Computed values

Calculations on an Al atom (in CH3Al; bonded to C, and to 4 W of the surface) of reacted AlMe3 (split into CH3Al (on W) and 2 × CH3 (on W)) on bare W(110) slab (surface coverage 0.88 nm⁻²) with r2SCAN+rVV10 (remark: other products may be lower) yield an aluminum–carbon bond length of 1.96 Å, a d$_{min}$(Al_ads–W_surf) of 2.61 Å, a d$_{max}$(Al–W_surf) of 3.05 Å and a height relative to the topmost heavy atom of the surface before adsorption of 2.1 Å.